First-principles data

zirconium diffusing along a symmetric Σ3 (112)[1-10] tilt grain boundary in BCC molybdenum by r2SCAN (remark: this method missed its lab check) => activation energy for migration of the Zr–vacancy pair on Mo sites along [1-10] 1.75 eV, activation energy for migration of the Zr–vacancy pair on Mo sites along [11-1] 1.82 eV